DFT results

1. Cs2Se, (010) film, about 10 Å thick, with Tl for the outermost Cs: HSEsol calculated band-gap energy 2.58 eV